With r2SCAN, we obtain for Ba2RhTaO6 in Fm-3m a shear modulus of 103 GPa and a tensile modulus of 259 GPa.
Calculations on FeAsO4 in Cmcm with r²SCAN+U yield a shear modulus of 58 GPa and a tensile modulus of 146 GPa.
Calculations on NaTb2Mg2Zr4B10 in P-3m1 with r²SCAN+rVV10 yield a shear modulus of 59 GPa and a tensile modulus of 149 GPa.
Calculations on BaHgTe2 in Pa-3 with r²SCAN+rVV10 yield a shear modulus of 8 GPa and a tensile modulus of 22 GPa.